cuprite (Cu2O), C_O
functional: DFT-r2SCAN
QTAIM charge of the C atom with the defect in the +2 charge state: 0.24 e
QTAIM charge of the C atom with the defect in the +1 charge state: 0.17 e
QTAIM charge of the C atom with the defect in the -1 charge state: -0.95 e
QTAIM charge of the C atom with the defect in the -2 charge state: -1.00 e

GaSb, C_Ga
functional: r2SCAN+rVV10
remark: this charge state isn't settled
QTAIM charge of the C atom with the defect in the +1 charge state: -1.06 e

H-covered GaN(0001) with a 2×2 N-adatom reconstruction, neutral C atom on N's site, surface supercell of 1.05 nm²
functional: r2SCAN+rVV10
remark: includes a rearrangement of the surface; the polar slab has an unscreened field
Bader charge of the C atom (in an adatom's place): -0.86 e

interstitial C in a TiN(001)/a-HfO2/TiN(001) stack with an excess of 5.2 O per nm², at interface 1, within the outer electrode plane, coverage 8.6×10¹³ cm⁻²
functional: DFT-PBEsol
remark: one site in one model; includes another atom's leaving its site
atoms-in-molecules (AIM) net charge on the carbon atom: -0.43 e

2H-MoS2 [P63/mmc], C on S's site
functional: r2SCAN+rVV10
QTAIM charge of the C atom with the defect in the 0 charge state: -0.92 e
QTAIM charge of the C atom with the defect in the -1 charge state: -0.96 e

C on N's site in a stack of monoclinic ZrO2(010) between TiN(001) electrodes with 5.5 more O per nm², in the electrode's outer plane at interface 1, at a site bonded to 5 Ti, 9.2×10¹³ per cm²
functional: LAK
remark: one site in one model
atoms-in-molecules (AIM) net charge on the carbon atom: -1.81 e

SeZn, C_i
functional: DFT-r2SCAN
QTAIM charge of the C atom with the defect in the +2 charge state: -0.63 e
QTAIM charge of the C atom with the defect in the +1 charge state: -0.75 e
QTAIM charge of the C atom with the defect in the -1 charge state: -0.93 e